First-principles data

- Li4TeO5 (P-1, #2), N substituting for O (site 5 of 5), 1 of 20 replaced: r²SCAN energy of substitution 5.16 eV
- AuAg2 (Fddd), Zn substituting for Ag (next to 8 Ag and 4 Au), 1 in 16: r²SCAN+SOC (remark: doubtful: it includes the strain energy of another functional's geometry) energy of substitution -0.20 eV
- L12 Pt3Ag, Zr substituting for Ag, 1 of 8 replaced: HSE06 energy of substitution -5.12 eV
- SrMg6Zn4 (P-6m2, #187), Al substituting for Mg (12-fold site), 1 of 18 replaced: HSE06 energy of substitution 0.00 eV
- Pb2AlNbO6 (Fm-3m, #225), Sn substituting for Pb, 1 of 8 replaced: r²SCAN (remark: doubtful: the cell isn't fully relaxed) energy of substitution 0.61 eV
- Hf6C5 (R-3m, #166), Zr substituting for Hf (site 2 of 3), 1 of 18 replaced: SevenNet-0 (machine-learned potential) energy of substitution 0.13 eV
- ScCo2ZnGe2 (P-3m1), Al substituting for Co, 1 in 12: SevenNet-l3i5 (machine-learned potential) energy of substitution 1.05 eV
- Cu7In (Fm-3m, #225), Mn substituting for Cu (next to 10 Cu and 2 In), 1 of 28 replaced: HSE06 (remark: doubtful: it includes the strain energy of another functional's geometry) energy of substitution 0.10 eV